First-principles data

Within r²SCAN with spin-orbit coupling in second variation, tetragonal Mn₂Sb is found to have a r2SCAN m_orb at the site with the largest local moment of 0.014 μB.

Fe₂GaIrO₆ [R3, #146] was studied in r²SCAN with spin-orbit coupling in second variation, where its r2SCAN m_orb at the site with the largest local moment equals 0.009 μB.